DFT results

Within r2SCAN+U, monoclinic LiV$_3$O$_4$ [C2/m, no. 12] is found to have a volume of 9.3 Å³ per atom.
Within r2SCAN meta-GGA, Zr6MnBi2 [P-62m] is found to have a volume of 22.7 Å³ per atom.
Within DFT (PBE), orthorhombic K$_3$NbSe$_4$ [Cmc2$_1$, no. 36] is found to have a volume of 34.1 Å³ per atom.
orthorhombic LaThN$_2$I [Cmcm, no. 63] was studied in r2SCAN meta-GGA, where its volume equals 24.6 Å³ per atom.